Formula, Symmetry, Method, Result, measured
CO2, No. 167, r²SCAN+rVV10, calculated density 1.81 g/cc; E_hull (compound itself excluded from the hull) 10 meV/atom; cohesion energy 5.84 eV/atom, "CO2 (solid, Pa-3): density = 1.568 g/cm³ (solid)"
Cd2Hg2Te5Zn, No. 119, r²SCAN+rVV10, calculated density 6.63 g/cc; E_hull (compound itself excluded from the hull) 11 meV/atom; cohesion energy 2.20 eV/atom, -
Ti3C2P, P63/mmc, r²SCAN, calculated density 4.68 g/cc; E_hull (compound itself excluded from the hull) 1 meV/atom; cohesion energy 6.53 eV/atom; N(E_F) 0.38 per eV per atom, -
LiGe2N3, Cmc21, r²SCAN, calculated density 4.86 g/cc; E_hull (compound itself excluded from the hull) -133 meV/atom; cohesion energy 4.40 eV/atom, -